Simulation summary

A surface Ru atom (bonded to 12 Ru; 3.0 Å below the surface's top heavy atom; one of 8 alike) of bare Ru(10-10) was studied in r2SCAN ΔSCF on r2SCAN+rVV10 geometries, where its Ru 3d5/2 XPS peak position on a Fermi-referenced binding-energy scale calibrated with one measured line equals 280.07 eV, its Ru 3d5/2 CLS relative to the substrate component equals 0.08 eV, its initial-state contribution to the Ru 3d5/2 core-level shift relative to the substrate peak equals 0.10 eV and its core-hole screening contribution to the Ru 3d5/2 BE shift relative to the substrate signal equals -0.02 eV.
A surface Ru atom (bonded to 6 Al and 4 Ru; level with the surface's top heavy atom; one of 8 alike) of clean (110)-oriented RuAl surface was studied in r2SCAN ΔSCF on r2SCAN+rVV10 geometries (remark: its lab check passed, but had no case like this; its calibration, in a metal, may not carry over), where its Ru 3d5/2 XPS peak position on a Fermi-referenced binding-energy scale calibrated with one measured line equals 278.53 eV.